First-principles data

crystal & system & functional & remark & energy barrier for copper-vacancy migration parallel to [$\bar{1}$01] [eV] & energy barrier for copper-vacancy migration parallel to [1$\bar{2}$1] [eV] & self-interstitial migration barrier along [$\bar{1}$01] (Cu) [eV] & self-interstitial migration barrier along [1$\bar{2}$1] (Cu) [eV] \\
\hline
Cu self-diffusion along the coincidence interface of Cu(111) with Ta-terminated trigonal Ta2N(0001) & matched at 13:9 surface cells, rotated by 13.9°, Ta2N strained by -1.2% and -1.2% & DFT-r2SCAN & this method missed its lab check; an idealized interface & 1.22 & 1.22 & 0.24 & 0.24 \\